Calculated properties

[r2SCAN] ThAl2CaO6 in Pmc2_1, orthorhombic: net magnetic moment μ = 0.00 Bohr magnetons per atom
[r2SCAN] AlRh2Ca2 in Immm, orthorhombic: net magnetic moment μ = 0.00 Bohr magnetons per atom
[r²SCAN+rVV10] MoW2Se6 in Cmcm, orthorhombic: net magnetic moment μ = 0.00 Bohr magnetons per atom
[r2SCAN] CdNiMgLu2 in P4mm, tetragonal: net magnetic moment μ = 0.00 Bohr magnetons per atom
[r2SCAN] Al5CuNd3 in P2/m, monoclinic (remark: 4f moments left out): net magnetic moment μ = 0.00 Bohr magnetons per atom
[PBE] NiScY in P-62m, hexagonal: net magnetic moment μ = 0.00 Bohr magnetons per atom
[r2SCAN] PtZrSi in F-43m, cubic: net magnetic moment μ = 0.00 Bohr magnetons per atom
[PBE] PtHg2 in P4/mmm: net magnetic moment μ = 0.00 Bohr magnetons per atom